Calculated properties

- hafnium zirconate (space group I-4m2, tetragonal): PBEsol calculated largest energy gap near the Fermi level 4.033 eV, calculated electronic gap between occupied and empty levels 4.033 eV
- WN (space group P63mc), Ta substituting for W, 1 in 18: PBEsol N(E) within ~0.4 eV of E_F 0.651 states/eV per atom
- GeSn2N4 (space group P2_1/m, monoclinic), (0 1 0) surface, 6.6-Å-thick slab: r2SCAN surface formation energy 1.7 J m-2
- SnSiO4 (space group Pc), neutral O vacancy (site 3 of 4), 24-atom cell, from the pure elements: SevenNet-0 (machine-learned potential) formation enthalpy 4.0 eV